HSE06+D3 gives TaNbI6Br2 (space group C2) a shortest distance from I to its first shell of neighbours of 2.679 Å and a longest distance from I to its first shell of neighbours of 2.917 Å. HSE06+D3 predicts that CI3F3Si (space group C2/m) has a shortest distance from I to its first shell of neighbours of 2.408 Å and a longest distance from I to its first shell of neighbours of 2.412 Å.